Computed values

A Se substitutional on Br (site 2 of 2) in orthorhombic Fr5AuBr4 (Fmmm, No. 69) (1/12 substitution) was studied in GGA-PBEsol (remark: doubtful: it relaxed to a cell whose proportions differ from the given one's by over 8%), where its total spin moment m_s of the cell equals 1 μB and its max. atomic spin moment m_s equals 0.792 μB.

Within HSE06 hybrid DFT, the (11-20) surface of SrCu (R-3m) (8.5 Å film) (remark: doubtful: it includes the strain energy of another functional's geometry) is found to have a surface energy γ of 0.57 J m⁻².

a hexagonal Zr3MnAl3Si2(10-10) slab (P-62m, No. 189) (thickness t = 22.7 Å) was studied in r2SCAN meta-GGA, where its mean NN distance equals 2.571 Å, its height difference between the highest and lowest nuclei in the film equals 21.39 Å and its minimum interatomic distance equals 2.495 Å.

Within BEEF-vdW, Mg2Al4Ti2SO11 (P1) (far pair) (remark: doubtful: it includes the strain energy of another functional's geometry) is found to have an energy of the pair relative to the two isolated defects of -0.365 eV.

Within HSE06 hybrid DFT, a Ru substitutional on Ir in orthorhombic Hf2ZrIrN (Cmcm, No. 63) (1/6 substitution) is found to have a substitutional energy of 0.91 eV.

Within HSE06 hybrid DFT, Ca substituting for Cr (12-fold site) in Cr23C6 (Fm-3m) (1 in 23) is found to have a substitutional energy of 1.47 eV.

Within HSE06 hybrid DFT, rhombohedral MgLa2FeSe3S3 (R3, No. 146) is found to have a theoretical band gap of 0.00 eV.

A neutral P vacancy defect (site 5 of 5) in monoclinic Ba2P7Br (P21/m, No. 11) (40-atom cell, chemical potentials of the pure elements) was studied in HSE06 hybrid DFT (remark: doubtful: it includes the strain energy of another functional's geometry), where its ΔE_f equals 1.72 eV.

Within r2SCAN+rVV10, a neutral Se antisite on the Ag site (site 2 of 2) in monoclinic Rb2Ag2ZrSe2Te2 (C2, No. 5) (36-atom cell, chemical potentials of the pure elements) (remark: doubtful: it includes the strain energy of another functional's geometry) is found to have a ΔE_f of 1.25 eV.

a rhombohedral Fe3Ga2(10-11) slab (R-3m, No. 166) (thickness t = 6.7 Å) was studied in PBEsol+SOC, where its electronic DOS in a window of about ±0.2 eV centered on the Fermi energy equals 0.833 states/eV per atom, its max. atomic spin moment m_s equals 2.699 μB and its largest single-atom μ_orb (magnitude) equals 0.074 μB.

Within PET-OMat-S (machine-learned potential), a Zn substitutional on Al (site 4 of 4) in trigonal WMoPtAl9 (P312, No. 149) (1/27 substitution) is found to have a substitutional energy of 0.19 eV.

The (001) surface of BaSiSe3 (C2/m) (21.3 Å film) was studied in DFT-LDA, where its IP equals 5.16 eV.

Within MACE-MPA-0 (machine-learned potential), monoclinic Hf5In2 (C2/m, No. 12) is found to have a bulk modulus B_0 of 94 GPa.

Within rev-vdW-DF2, orthorhombic W2RuCuAl4 (Pmm2, No. 25) is found to have an electronic DOS in a window of about ±0.4 eV centered on the Fermi energy of 0.526 states/eV per atom.

Within r2SCAN+D3(BJ)-ATM, a neutral interstitial F atom in monoclinic In3AlP3As (Cm, No. 8) (32-atom simulation cell) is found to have a theoretical largest spacing between adjacent energy levels near the Fermi level of 1.382 eV and a theoretical HOMO-LUMO gap of 0.000 eV.

MoPt7N16 (P1) (close pair) was studied in PBEsol+DMFT, where its largest long-lived d-shell local moment in the paramagnetic state equals 1.058 μB and its instantaneous d-shell moment (maximum over sites) equals 1.880 μB.

Within GGA-PBEsol, a tetragonal MoCo3Ni4(100) slab (I4/mmm, No. 139) (thickness t = 8.7 Å) is found to have a surface energy γ of 2.89 J m⁻².

cubic Rb2TiF6 (Fm-3m) was studied in HSE06 hybrid DFT, where its theoretical largest spacing between adjacent energy levels near the Fermi level equals 7.335 eV and its theoretical HOMO-LUMO gap equals 7.335 eV.

An Au substitutional on Ir in tetragonal CaIr4Zn8 (I4/mmm, No. 139) (doped with 6.25% gold) was studied in GGA-PBEsol, where its electronic DOS in a window of about ±0.4 eV centered on the Fermi energy equals 0.383 states/eV per atom.

Within GGA-PBEsol, a hexagonal Hf4C2AsTe(11-20) slab (P-6m2, No. 187) (thickness t = 5.1 Å) is found to have a surface energy γ of 2.15 J m⁻².

an orthorhombic Ga2AlPAs2(010) slab (Imm2, No. 44) (thickness t = 7.9 Å) was studied in HSE06@PBE, where its electron affinity χ equals 3.83 eV.

a tetragonal CaCu4Zn2(101) slab (I4/mmm, No. 139) (thickness t = 7.8 Å) was studied in HSE12s (remark: doubtful: it includes the strain energy of another functional's geometry), where its surface energy γ equals 1.20 J m⁻².

a monoclinic La8PtAu2(110) slab (C2/m, No. 12) (thickness t = 15.0 Å) was studied in r2SCAN meta-GGA, where its mean NN distance equals 3.012 Å, its height difference between the highest and lowest nuclei in the film equals 14.47 Å and its minimum interatomic distance equals 2.799 Å.

Ta4RuRh3Ga2Al2 (Imm2) was studied in r2SCAN meta-GGA, where its average bond length from Ru to its 11 closest atoms equals 2.752 Å.